[DFT-PBEsol] Au2HgSnSSe3 (Cm), on the lattice of Ag2HgSnSSe3: average distance from the Au site to its 4 nearest neighbors = 2.587 Å